Calculated properties

HSE03 run on CoN (#216) finished: near-Fermi-level density of states (DOS, window half-width ≈ 0.4 eV) = 0.663 states/eV per atom